Calculated properties

With DFT-PBE, we obtain for a neutral vacant Sb site (Va_Sb) in Y4Bi3Sb [#221] (32-atom simulation cell, with respect to the elemental phases) a ΔEf of 3.22 eV.
Calculations on a neutral vacant O site (Va_O) (4-fold site) in γ-HAlO2 [#36] (32-atom simulation cell, with respect to the elemental phases) with MACE-MPA-0 (machine-learned potential) (remark: doubtful: it includes the strain energy of another functional's geometry) yield a ΔEf of 7.72 eV.
With DFT-PBE, we obtain for a neutral vacant Se site (Va_Se) in AgSe [#216] (32-site supercell, μ_Se at the Se-rich limit) a ΔEf of 0.03 eV.
Calculations on the neutral Ga self-interstitial (Ga_i) in CuAu-I ordered InGaAs2 [#115] (32-atom simulation cell, with respect to the elemental phases) with PET-OMAD-S (machine-learned potential) yield a ΔEf of 1.70 eV.
Calculations on a neutral Ge vacancy in Ge3Si3N8 [R3] (28-atom cell, from the pure elements) with DFT-PBE (remark: doubtful: it includes the strain energy of another functional's geometry) yield a ΔEf of 7.26 eV.
Calculations on a neutral N vacancy (site 1 of 4) in InGa3Al2N6 [R3] (24-atom cell, from the pure elements) with DFT-PBEsol yield a ΔEf of 4.21 eV.
Calculations on a neutral Se interstitial in Al4Se3S [P3m1] (32-atom cell, from the pure elements) with DFT-PBE (remark: doubtful: it includes the strain energy of another functional's geometry) yield a ΔEf of 0.03 eV.
Calculations on neutral Cu in an interstitial position (Cu_i) in La3YO6 [#156] (30-atom simulation cell, with respect to the elemental phases) with DFT-PBE yield a ΔEf of 4.01 eV.